First-principles data

At the r2SCAN level, crystalline Si3Ge (P-4m2) with 1.9×10²⁰ cm⁻³ of B impurities at 1.56% Ge-site occupancy (non-SOC calculation, ordered alloy host at its undoped r2SCAN lattice constants, periodic neutral impurity array) (remark: not checked against measurements) shows a Fermi energy measured down from the top of the valence band in the dopant-free host with as many holes and a uniform neutralizing background of 0.124 eV.
At the r2SCAN+rVV10 level, a 180° ferroelectric domain wall lying in the (11-20) plane of wurtzite GaN (armchair polarity inversion boundary) (remark: not checked against measurements; small changes of the gap are unreliable) shows a computed bandgap energy (of a single domain, on the supercell's k-mesh) of 2.4 eV, a computed bandgap energy (with the walls, on the supercell's k-mesh) of 2.4 eV, a VBM position relative to the single-domain VBM of 0.03 eV and a conduction band offset relative to a single domain of 0.04 eV.